According to GGA-PBEsol, BiSb3Se6 in P21/m (remark: doubtful: the gap is so narrow that the bands may be inverted) has a harmonic average of the effective mass of holes over crystal directions of 0.499 m_0.
At the HSE06 level, ZrSSe in Pnma shows a calculated Eg (direct) of 1.577 eV.
At the HSE06 level, the (101) Sc2GaSn3 surface in I41/amd (slab thickness = 8.2 Å) shows a calculated band gap of 0.00 eV.
At the r²SCAN level, ordered Sn0.75Si0.25O2 in P2/m shows an average high-frequency dielectric constant of 3.943 and an orientationally averaged refractive index in the long-wavelength limit of 1.986.